Compound, Space group, Case, Method, Remark, Result
"vacancy-compensated Co-doped Pca2₁ ZrO2, Co on 6.25% of cation sites and vacancies on 3.12% of O sites", -, "zero stress, single Zr30Co2O62 SQS cell, homogeneous polarization switching with polar and spacer layers interchanged", HSE06 on r²SCAN+rVV10 geometries, not checked against measurements, energy barrier for polarization reversal 45.6 meV per formula unit
gaseous IrCl(NH2), -, name: amidochloroiridium, binary-encounter-Bethe (BEB) theory on Hartree-Fock orbitals with an ωB97M-V threshold, not checked against measurements; Hartree-Fock's electronic state may differ from DFT's; a ground state's spin is unsure, total electron-impact ionization cross section at the peak 11.5 Å²; electron energy at the ionization cross section maximum 74 eV
gas-phase reaction Te(tBu)Cl → TeCl + tBu, -, -, PBE0-D3(BJ), -, Te-C bond length to the leaving ligand in the reactant 2.180 Å; total Wiberg-Mayer bond order to the leaving ligand 0.89; relaxed bond stiffness (inverse compliance) of the bond being cleaved 168 N/m; Bader charge of the leaving ligand in the reactant -0.10 e; ΔE_elec for dissociation into unrelaxed fragments 253 kJ/mol
porous OSG low-k dielectric (SiCOH) with Si:CH3 = 3:2 (represented by Si27C18O45H54), -, "reaction Si-O + HF → Si-F + H-O of one molecule with one Si-O bond, single typical site: bond length 1.62 Å, Si under attack with 3 O and 1 C neighbors, departing O with 2 Si neighbors and a bond angle of 141°", r²SCAN+rVV10, the glass is a bond-switching model, zero-point vibrational energy correction for the pre-reactive complex with respect to the separated molecule and glass 0.07 eV; ΔZPE‡ relative to the separated gas molecule and glass host 0.02 eV; ZPE(products) − ZPE(free reactant molecule) − ZPE(empty glass) 0.09 eV
Ag-segregated Cu(111)/Ti(0001) coincidence interface, -, "1 solute per 0.66 nm², 4:3 surface unit cell match, twist angle 30°, Ti strain -0.6% and -0.6%", r2SCAN meta-GGA, "not checked against measurements; an idealized interface, with no sites tried inside the Ti; the conductor would break within itself first", "fracture-surface segregation energy of a solute in Cu, from a bulk substitutional site to the Cu fracture surface, negative if bound -0.58 eV"
F_O defect in melt-quenched amorphous InGaZnO4 (quench rate: 270 K/ps), -, "O site originally coordinated by Ga (1.82 Å) and two In (2.13, 2.18 Å), E_F at the CBM, referenced to ½F2 and ½O2", r2SCAN meta-GGA, a learned potential made the glass; not checked against measurements; one site in one model, "defect formation energy, q = +1 -1.36 eV"
NiSi2, Fm-3m, nickel self-interstitial, r2SCAN meta-GGA, not checked against measurements, migration activation volume 5.3 Å3; magnitude of the imaginary frequency at the saddle point 2.1 THz
α-cristobalite SiO2(101) with 4.9 single silanols per nm², -, "band of the symmetric Si-O stretch of O bonded to C and Si (mixed with the motion of the slab's own bonds; the lower in wavenumber of 2 such; one mode per cell) at the reacting site after the step O-H* + SiPh(OMe)3 → O-SiPh(OMe)2* + MeOH, 1.6 nm² cell", DFT (PBEsol), "not checked against measurements; the product may have lower forms; less sure, as it couples to atoms that were held; rough, from few k-points", sum of the two in-plane components of the infrared intensity per cell 93 km/mol
reaction CH2NH2* → CH2* + NH2* on Mo/Si-terminated tetragonal MoSi2(110), -, -, harmonic transition-state theory on optB88-vdW//rev-vdW-DF2, the same calculation in rev-vdW-DF2 missed its lab check on barriers, "log10 of the forward rate constant in s⁻¹ at 200 °C 2.2; log10 of the forward rate constant in s⁻¹ at 300 °C 4.2; log10 of the forward rate constant in s⁻¹ at 400 °C 5.6; log10 k_b (s⁻¹ per site, unit coverages) at 300 °C -2.1"
"Hf0.5Zr0.5O2:La,Sc (P21/c monoclinic), La on 6.25% and Sc on 6.25% of cation sites, compensating vacancies on 3.12% of O sites", -, "0 GPa, Hf14Zr14La2Sc2O62 quasirandom supercell, single configuration", HSE06 hybrid DFT, not checked against measurements, calculated VBM–CBM gap (counting any defect levels) 5.50 eV
gaseous MeN=CH2, -, name: N-methylmethanimine, ωB97M-V//ωB97X-D3(BJ), -, N 2p weight in the hole orbital created by vertical ionization 65 %; H 1s weight in the hole orbital created by vertical ionization 18 %; N 2s weight in the hole orbital created by vertical ionization 9 %; C 2p weight in the hole orbital created by vertical ionization 6 %; RMS radius of the orbital vacated by vertical ionization 1.4 Å
4H-SiC, -, "complex formed by a missing silicon atom and fluorine replacing carbon, polytype 4H, defect charge -1, positions: Si (4-fold C coordination, 1.88-1.89 Å) and C (4-fold Si coordination, 1.88-1.90 Å)", r2SCAN meta-GGA, such values missed their lab check, "initial-state chemical shift of the carbon 1s binding energy for one atom 2.5 Å from the centre of the defect, referenced to the perfect lattice -1.99 eV; initial-state chemical shift of the C 1s binding energy with respect to the defect-free host, averaged over 2 atoms located 2.6 Å from the center of the defect -2.19 eV; initial-state chemical shift of the C 1s binding energy with respect to the defect-free host, averaged over 2 atoms located 3.1 Å from the center of the defect -0.01 eV; initial-state chemical shift of the C 1s binding energy with respect to the defect-free host, averaged over 2 atoms located 3.8 Å from the center of the defect 0.17 eV"
bare RuAl(110) surface, -, "surface Ru atom (bonded to 6 Al and 4 Ru, and to 2 F of the adsorbate; 0.1 Å above the adsorbate-free surface's top heavy atom) beside reacted CF3 (split into CF (on Ru) and 2 × F (on Al and Ru)), surface concentration Γ = 1.00 nm⁻²", PBEsol ΔSCF on r²SCAN+rVV10 geometries, "its lab check passed, but had no case like this; other products may be lower", Ru 3d5/2 chemical shift referenced to the substrate's own Ru 3d5/2 line -0.09 eV
the gas-phase reaction SiBr(CH3)3 → Si(CH2)(CH3)2 + HBr, -, -, CCSD(T)//PBE0-D3(BJ), the same calculation in ωB97M-V missed its lab check on main-group barriers; the saddle lies below the separated products, "activation enthalpy ΔH‡ at 298 K, one step 302.2 kJ/mol"
gaseous AlF3(NHMe2), -, name: (dimethylamine)trifluoroaluminium, PBE0-D3(BJ)//ωB97X-D3(BJ), not checked against measurements; the ion is at best metastable; a dipole-bound anion wouldn't show in this basis, AEA (anion consists of loosely bound fragments) -0.54 eV
"tetragonal (P42/nmc) HfO2 with Zr on 75% of the cation sites, with the dopants filling adjacent cation planes in turn, normal to the polar phase's c axis", -, "stress-free, Zr24Hf8O64 cell", HSE06 hybrid DFT, -, "shortest edge length of the pseudo-cubic unit cell 5.070 Å; middle pseudocubic lattice parameter 5.070 Å; max(a_pc, b_pc, c_pc) 5.197 Å"